1. VAs2 (C2/m): r2SCAN net spin moment 0.00 μB per atom
2. AcPdSi (I41md): r2SCAN net spin moment 0.00 μB per atom
3. TlBiO2(NO3)2 (P2/c): r²SCAN+rVV10 net spin moment 0.00 μB per atom
4. Y2Co3Ru2B4 (Fmmm): PBE net spin moment 0.00 μB per atom
5. CuS (P-3m1): r2SCAN net spin moment 0.00 μB per atom
6. Ba3Tb8CdPd4O20 (P4/n): r2SCAN (remark: 4f moments left out) net spin moment 0.00 μB per atom
7. YAl2Si2 (P-3m1): r2SCAN net spin moment 0.00 μB per atom
8. CsNaCO3 (C222_1): r2SCAN net spin moment 0.00 μB per atom
9. SrCu2O2 (I41/amd): r2SCAN net spin moment 0.00 μB per atom
10. LiMg2Si (Fm-3m): PBE net spin moment 0.00 μB per atom
11. LiSbTeO6 (P312): optB86b-vdW net spin moment 0.00 μB per atom
12. YSnI (Pmmn): r²SCAN+rVV10 net spin moment 0.00 μB per atom
13. Cu7Ga (Fm-3m): r2SCAN net spin moment 0.00 μB per atom
14. Bi9Zn2Br9 (P321): r2SCAN net spin moment 0.00 μB per atom
15. NaVO3·H2O (Pna21): r2SCAN net spin moment 0.00 μB per atom
16. KHgF3 (Pmma): r2SCAN net spin moment 0.00 μB per atom